Computed values

Within DFT (PBEsol), IrNiGeSi (Pm, #6) (-1.5% isotropic strain within the (001) plane) is found to have a distance from Ge to its farthest first-shell neighbor of 2.755 Å and a (001) out-of-plane strain of 1.671 %.